First-principles data

Task: estimate the RPBE//r2SCAN+rVV10 result for the etch step (*Si)(*SiH)SiCl2 → the surface without it + SiCl2(g) (SiCl2 leaving; once the site has reacted with 1 HCl) on Si(110) with a single hydrogen atom chemisorbed on each first-layer silicon atom (1.25 nm² cell) (remark: r2SCAN+rVV10 missed its lab check on barriers).
Answer: activation barrier 0.91 eV and reverse barrier (from the adsorbed products) 0.71 eV

Task: estimate the ωB97M-V//r2SCAN+rVV10 result for the reaction CH3* + H* → CH4(g) (recombinative desorption) at the two atoms of one dimer (Ge-CH3 and Ge-H) on otherwise H-passivated Si(001)-2×1 surface (2.36 nm² cell) (remark: r2SCAN+rVV10 missed its lab check on barriers).
Answer: activation barrier 2.80 eV and reverse barrier (from the adsorbed products) 1.71 eV

Q: What does RPBE//r2SCAN+rVV10 give for the ligand transfer F* + Hhfac → hfac* + HF, which hands hfac to a top Si atom (originally bonded to 3 O and 1 F) on α-cristobalite SiO2(101) with 4.9 × 10¹⁴ F atoms per cm² (1.63 nm² cell) (remark: r2SCAN+rVV10 missed its lab check on barriers)?
A: The activation barrier (from the adsorbed state) is 1.80 eV, the transition-state energy (relative to the separated reactants) is 2.12 eV, the reverse barrier (from the adsorbed products) is 0.12 eV and the overall barrier (largest rise from any state to a later one, desorption included) is 2.12 eV.

Q: What does r2SCAN on r2SCAN+rVV10 geometries give for the reaction Si-O + H2 → Si-H + H-O of one molecule with one Si-O bond in organosilicate glass (SiCOH) with CH2 as a quarter of its bridges (modelled as Si32C16O48H32) (at the bond with the lowest transition state found) (remark: barely checked against measurements; the glass is a bond-switching model; probably about 0.2 eV too low, to judge by coupled cluster on molecules)?
A: The activation barrier (from the molecule's lowest state beside the bond) is 2.30 eV.

Task: estimate the RPBE//r2SCAN+rVV10 result for the reaction N-Hf(C5H5)(NMe2)2* + NH3 → N-Hf(C5H5)(NH2)(NMe2)* + HNMe2 (co-reactant's ligand exchange; following N-H* + HfCp(NMe2)3 → N-Hf(C5H5)(NMe2)2* + HNMe2; the grafted Hf is bonded to one NH of the surface) on NH2/NH-terminated β-Si3N4(0001) (6.0 NH2 nm⁻², 6.0 NH nm⁻²) (1.50 nm² cell) (remark: r2SCAN+rVV10 missed its lab check on barriers).
Answer: activation barrier (from the adsorbed state) 1.03 eV, transition-state energy (relative to the separated reactants) 1.07 eV, reverse barrier (from the adsorbed products) 0.36 eV and overall barrier (largest rise from any state to a later one, desorption included) 1.07 eV